Hf0.5Zr0.5O2 (polar orthorhombic Pca2₁) doped with Mg on 3.12% of the cation sublattice and charge-balanced by vacancies on 1.56% of O sites, zero stress, single Zr16Hf15MgO63 SQS, single domain, axis 1 ∥ long axis, axis 3 ∥ P (fluorite reference) | HSE06 (remark: not checked against measurements) | C11: 346 GPa | C22: 398 GPa | C33: 400 GPa | C23: 128 GPa | C13: 99 GPa | C12: 131 GPa
wurtzite Al0.67Sc0.33N with Y on 8.33% of the cation sites, (0001) film at 0% biaxial strain, one quasi-random Al28Sc16Y4N48 cell, single domain | LDA (remark: not checked against measurements) | C11: 277 GPa | C12: 158 GPa | C13: 140 GPa | C33: 176 GPa | C44: 96 GPa
wurtzite AlN with La on 25% of the cation sites, with the dopants filling whole columns along c, stress-free, Al36La12N48 cell, single domain | r2SCAN (remark: not checked against measurements) | C11: 246 GPa | C12: 122 GPa | C13: 79 GPa | C33: 316 GPa | C44: 73 GPa
Ca/Ti co-substituted wurtzite AlN with cation-site fractions of 25% Ca and 25% Ti, unstressed single-domain crystal, disorder represented by a single Al24Ca12Ti12N48 quasirandom cell | PBEsol (remark: not checked against measurements) | C11: 236 GPa | C12: 129 GPa | C13: 113 GPa | C33: 177 GPa | C44: 73 GPa
Zr-doped polar orthorhombic (Pca2_1) HfO2 with Zr on 75% of cation sites, the dopants filling adjacent cation planes normal to the polar phase's c axis in turn, zero stress, Zr24Hf8O64 supercell, single domain, axis 1 ∥ long axis, axis 3 ∥ P (fluorite reference) | r²SCAN+rVV10 (remark: not checked against measurements) | C11: 388 GPa | C22: 397 GPa | C33: 383 GPa | C23: 129 GPa | C13: 113 GPa | C12: 151 GPa
wurtzite GaN with Li on 4.17% of the cation sites and Hf on 8.33% of the cation sites, stress-free, one quasi-random Ga42Hf4Li2N48 cell, single domain | PBEsol (remark: not checked against measurements) | C11: 302 GPa | C12: 123 GPa | C13: 100 GPa | C33: 317 GPa | C44: 80 GPa
polar orthorhombic (Pca21) Hf0.5Zr0.5O2 with Gd on 6.25% of the cation sites and F on 3.12% of the anion sites, zero stress, single Hf15Zr15Gd2O62F2 SQS, single domain, axis 1 ∥ long axis, axis 3 ∥ P (fluorite reference) | LDA (remark: not checked against measurements) | C11: 398 GPa | C22: 393 GPa | C33: 377 GPa | C23: 136 GPa | C13: 130 GPa | C12: 165 GPa
wurtzite AlN with Cr on 41.7% of the cation sites, stress-free, one quasi-random Al28Cr20N48 cell, single domain | HSE06 (remark: not checked against measurements; an electronic state is unsure) | C11: 327 GPa | C12: 192 GPa | C13: 153 GPa | C33: 117 GPa | C44: 127 GPa
wurtzite Al0.67Sc0.33N with Be on 4.17% of the cation sites and O on 4.17% of the anion sites, stress-free, one quasi-random Al30Sc16Be2N46O2 cell, single domain | r2SCAN (remark: not checked against measurements) | C11: 296 GPa | C12: 139 GPa | C13: 125 GPa | C33: 208 GPa | C44: 101 GPa
polar Pca2₁ phase of Hf0.5Zr0.5O2 with 6.25 cat.% Ti, (111) thin film under -3% epitaxial strain, equal biaxial, one Hf15Zr15Ti2O64 SQS supercell, single-domain, Cartesian 1 along the longest lattice vector of the polar cell, 3 along +P with fluorite as the zero of polarization | LDA (remark: not checked against measurements) | C11: 473 GPa | C22: 421 GPa | C33: 369 GPa | C23: 143 GPa | C13: 157 GPa | C12: 211 GPa
wurtzite-type GaN with erbium substituted on 41.7% of the cation sites, unstressed single-domain crystal, disorder represented by a single Ga28Er20N48 quasirandom cell | r²SCAN+rVV10 (remark: not checked against measurements) | C11: 226 GPa | C12: 126 GPa | C13: 121 GPa | C33: 192 GPa | C44: 61 GPa
ZrO2 (polar orthorhombic Pca2₁) doped with Sr on 6.25% of the cation sublattice and charge-balanced by vacancies on 3.12% of O sites, (001) thin film under -2% epitaxial strain, equal biaxial, one Zr30Sr2O62 SQS supercell, single-domain, Cartesian 1 along the longest lattice vector of the polar cell, 3 along +P with fluorite as the zero of polarization | r²SCAN+rVV10 (remark: not checked against measurements) | C11: 388 GPa | C22: 323 GPa | C33: 362 GPa | C23: 126 GPa | C13: 129 GPa | C12: 172 GPa
Pca21-phase Hf0.5Zr0.5O2 doped with 3.12% Y and 3.12% Sc (cation-site basis) and containing 1.56% compensating O vacancies (O-site basis), zero stress, single Hf15Zr15YScO63 SQS, single domain, axis 1 ∥ long axis, axis 3 ∥ P (fluorite reference) | r2SCAN (remark: not checked against measurements) | C11: 357 GPa | C22: 388 GPa | C33: 389 GPa | C23: 129 GPa | C13: 108 GPa | C12: 140 GPa
HfO2 (polar orthorhombic Pca2₁) doped with Nd on 6.25% of the cation sublattice and charge-balanced by vacancies on 1.56% of O sites, (001) thin film under -2% epitaxial strain, equal biaxial, one Hf30Nd2O63 SQS supercell, single-domain, Cartesian 1 along the longest lattice vector of the polar cell, 3 along +P with fluorite as the zero of polarization | r2SCAN (remark: not checked against measurements) | C11: 426 GPa | C22: 390 GPa | C33: 415 GPa | C23: 144 GPa | C13: 135 GPa | C12: 182 GPa
polar Pca2₁ phase of ZrO2 with 6.25 cat.% Lu and 6.25 cat.% Ta, zero stress, single Zr28Lu2Ta2O64 SQS, single domain, axis 1 ∥ long axis, axis 3 ∥ P (fluorite reference) | LDA (remark: not checked against measurements) | C11: 398 GPa | C22: 390 GPa | C33: 370 GPa | C23: 133 GPa | C13: 128 GPa | C12: 164 GPa
Mg/Zr co-substituted wurtzite GaN with cation-site fractions of 8.33% Mg and 8.33% Zr, (0001) thin film under 0% biaxial strain, one quasirandom Ga40Mg4Zr4N48 supercell, monodomain state | r2SCAN (remark: not checked against measurements) | C11: 318 GPa | C12: 132 GPa | C13: 103 GPa | C33: 319 GPa | C44: 85 GPa
polar orthorhombic (Pca21) HfO2 with Y on 12.5% of the cation sites and Ta on 12.5% of the cation sites, stress-free, one quasi-random Hf24Y4Ta4O64 cell, single domain, axis 1 the long one and 3 along the polarization as counted from fluorite | r²SCAN+rVV10 (remark: not checked against measurements) | C11: 371 GPa | C22: 397 GPa | C33: 380 GPa | C23: 129 GPa | C13: 110 GPa | C12: 146 GPa
wurtzite AlN with Mg on 8.33% of the cation sites and Hf on 8.33% of the cation sites, (0001) film at -3% biaxial strain, one quasi-random Al40Mg4Hf4N48 cell, single domain | r²SCAN+rVV10 (remark: not checked against measurements) | C11: 404 GPa | C12: 180 GPa | C13: 122 GPa | C33: 387 GPa | C44: 92 GPa
polar orthorhombic (Pca21) Hf0.5Zr0.5O2 with Sc on 6.25% of the cation sites and compensating vacancies on 1.56% of the O sites, (111) film at +1% biaxial strain, one quasi-random Hf15Zr15Sc2O63 cell, single domain, axis 1 the long one and 3 along the polarization as counted from fluorite | r2SCAN (remark: not checked against measurements) | C11: 327 GPa | C22: 383 GPa | C33: 387 GPa | C23: 122 GPa | C13: 92 GPa | C12: 123 GPa
wurtzite-type GaN with lutetium substituted on 33.3% of the cation sites, unstressed single-domain crystal, disorder represented by a single Ga32Lu16N48 quasirandom cell | HSE06 (remark: not checked against measurements) | C11: 261 GPa | C12: 129 GPa | C13: 118 GPa | C33: 224 GPa | C44: 73 GPa
wurtzite Al0.75Sc0.25N with O on 6.25% of the anion sites and compensating vacancies on 2.08% of the cation sites, (0001) film at +3% biaxial strain, one quasi-random Al35Sc12N45O3 cell, single domain | r2SCAN (remark: not checked against measurements) | C11: 283 GPa | C12: 114 GPa | C13: 113 GPa | C33: 181 GPa | C44: 117 GPa
polar Pca2₁ phase of ZrO2 with 3.12 cat.% Ga and 3.12 cat.% Ta, zero stress, single Zr30GaTaO64 SQS, single domain, axis 1 ∥ long axis, axis 3 ∥ P (fluorite reference) | r²SCAN+rVV10 (remark: not checked against measurements) | C11: 350 GPa | C22: 378 GPa | C33: 376 GPa | C23: 123 GPa | C13: 101 GPa | C12: 132 GPa
wurtzite-type AlN with ytterbium substituted on 25% of the cation sites, unstressed single-domain crystal, disorder represented by a single Al36Yb12N48 quasirandom cell | r²SCAN+rVV10 (remark: not checked against measurements) | C11: 303 GPa | C12: 140 GPa | C13: 124 GPa | C33: 261 GPa | C44: 94 GPa
ZrO2 (polar orthorhombic Pca2₁) doped with Ba on 3.12% of the cation sublattice and charge-balanced by vacancies on 1.56% of O sites, (001) thin film under -3% epitaxial strain, equal biaxial, one Zr31BaO63 SQS supercell, single-domain, Cartesian 1 along the longest lattice vector of the polar cell, 3 along +P with fluorite as the zero of polarization | PBEsol (remark: not checked against measurements) | C11: 425 GPa | C22: 335 GPa | C33: 374 GPa | C23: 140 GPa | C13: 136 GPa | C12: 196 GPa